crystal, space group, case, measured, theory, remark, result
triclinic Na2AgAl13Te20(1-10) surface, "P1, No. 1", -, -, r2SCAN meta-GGA, -, E_surf 0.16 J/m^2
cubic PtAu7, "Fm-3m, No. 225", -, -, r2SCAN meta-GGA, -, calculated density 19.00 g/cm3; decomposition energy (negative if stable) 4 meV/atom; energy of cohesion 3.70 eV/atom; total DOS at the Fermi energy 0.26 per eV per atom
monoclinic Na3LiP4O12, "C2, No. 5", -, -, r2SCAN meta-GGA, -, bulk modulus K 47 GPa
orthorhombic BaLaBiBeS5, "P212121, No. 19", -, -, r2SCAN+rVV10, -, decomposition energy (negative if stable) 23 meV/atom
GeSb2O6, P312, -, -, r2SCAN+D4, -, calculated density 6.21 g/cm3; decomposition energy (negative if stable) 98 meV/atom
orthorhombic RbNb2O4, "Pmmn, No. 59", -, -, r2SCAN meta-GGA, the magnetic order is undecided, largest site-resolved magnetic moment 0.15 μ_B; magnetisation μ0M 0.00 T; magnitude of the spin polarization at the Fermi level 90 %; energy of the lowest non-ferromagnetic order relative to the ferromagnetic state 0.1 meV per magnetic atom
tetragonal Rb3AuIn8, "I-4m2, No. 119", -, -, r2SCAN+rVV10, -, formation energy per atom -0.25 eV/atom
orthorhombic CdBeSe2, "Pna21, No. 33", -, -, HSE06 hybrid DFT, -, calculated band gap 2.86 eV
tetragonal SrCuAl3, "I4mm, No. 107", -, -, r2SCAN meta-GGA, -, calculated density 3.81 g/cm3; decomposition energy (negative if stable) 21 meV/atom; energy of cohesion 3.59 eV/atom; total DOS at the Fermi energy 0.34 per eV per atom
monoclinic V2Ni4Cu3, "C2/m, No. 12", -, -, r2SCAN meta-GGA, -, calculated density 8.66 g/cm3; decomposition energy (negative if stable) 37 meV/atom; energy of cohesion 4.52 eV/atom; total DOS at the Fermi energy 0.52 per eV per atom
LaTi3Bi4, Fmmm, -, -, r2SCAN+rVV10, -, shear modulus μ 52 GPa; E 126 GPa
tetragonal PbBiAlTiO6, "P4/m, No. 83", -, -, DFT (PBEsol), -, shear modulus μ 35 GPa; E 90 GPa
monoclinic GaNbO4, "C2/m, No. 12", -, -, HSE06 hybrid DFT, -, calculated band gap 5.22 eV
α-Rh2O3(01-15) surface, -, -, -, r2SCAN+rVV10, -, E_surf 2.28 J/m^2
trigonal In19As14Te7, "P31m, No. 157", -, -, r2SCAN+rVV10, -, mean surface energy of the equilibrium morphology 0.34 J/m^2; area fraction of the dominant facet family in the Wulff shape 60 %; ECS flatness 2.73; elongation ratio of the Wulff shape 1; formation energy ΔEf for a 5 nm crystallite -0.235 eV/atom
orthorhombic ScGaTe2Se, "Pnma, No. 62", -, -, r2SCAN meta-GGA, -, shear modulus μ 18 GPa; E 46 GPa
GaTi2VO8, P2/c, (010) surface, -, "HSE06, as a correction to r2SCAN+rVV10", -, ionization energy (HSE06) 8.87 eV
tetragonal Hf16NiAg8Te7, "P4mm, No. 99", -, -, r2SCAN meta-GGA, -, magnetization M 0.00 μB/atom
trigonal LiReO4, "P3121, No. 152", -, LiReO4 (phase not stated): formation enthalpy -1060.4 kJ/mol (298.15 K), r2SCAN meta-GGA, -, formation energy per atom -1.98 eV/atom
monoclinic NaScHfSe4(12-2) surface, "P21/m, No. 11", -, -, r2SCAN meta-GGA, -, E_surf 0.40 J/m^2
triclinic Cd21NiSe22(001) surface, "P-1, No. 2", treated as non-magnetic, -, r2SCAN meta-GGA, perhaps lowered by a distortion, E_surf 0.36 J/m^2
rhombohedral YZr3N4, "R-3m, No. 166", -, -, r2SCAN meta-GGA, -, formation energy per atom -1.95 eV/atom
Mg4In4SiTe12, P3, -, -, r2SCAN+rVV10, -, formation energy per atom -0.58 eV/atom
cubic NbTcOsAl(111) surface, "F-43m, No. 216", -, -, r2SCAN meta-GGA, -, E_surf 3.02 J/m^2
rhombohedral Co2Cr3O12, "R-3, No. 148", -, -, r2SCAN meta-GGA, -, formation energy per atom -1.58 eV/atom
Sr2HfO4, Pbam, (111) surface, -, r2SCAN meta-GGA, -, r²SCAN adsorption energy E_ads of molecularly adsorbed H2 -0.13 eV
HfTiO4, P-1, (001) surface, -, r2SCAN meta-GGA, "on (001), nearest to Hf and O", "dissociation barrier of adsorbed H2 (r2SCAN) 0.99 eV; r2SCAN activation energy for H2 dissociation from the gas phase 0.92 eV; E_ads(dissociated H2, adjacent fragments, r2SCAN) 0.76 eV; transition-state (TS) energy for H2 splitting at the r2SCAN level 0.92 eV"
Ni2CuSn, Fm-3m, -, -, HSE06 hybrid DFT, -, decomposition energy (negative if stable) 16 meV/atom
tetragonal NbVO5, "P4/n, No. 85", -, -, SCAN, -, atomic volume 13.1 Å^3/atom
cubic VIrSi, "F-43m, No. 216", -, -, HSE06 hybrid DFT, -, calculated band gap 1.15 eV
orthorhombic SrNdGaO4(010) surface, "Cmcm, No. 63", against: CdTe, -, band alignment in G0W0 (on r2SCAN's bands), about 1.7 eV more on a face of like energy; the crystal distorts in a learned potential; 4f levels left out, "E_vac − E_VBM at the G0W0 level 6.11 eV; EA (G0W0) 0.54 eV; VBO for holes coming from CdTe (G₀W₀, most stable face) -0.18 eV; lower of the electron and hole barriers from CdTe (G0W0) -0.18 eV"
orthorhombic SrCa3Y2Hf8Cu3Te6, "Cmmm, No. 65", -, -, r2SCAN meta-GGA, -, atomic volume 25.8 Å^3/atom